First-principles data

Compound  Symmetry  Functional  Y 4d PDOS at E_F (states/eV/Y atom)  Zn 3d PDOS at E_F (states/eV/Zn atom)
Zn3Mg9Y  No. 12  r2SCAN meta-GGA  0.99  0.004